Simulation summary

PBEsol gives Cl6SnZn (R-3, No. 148) a V/N of 22.7 Å^3/atom.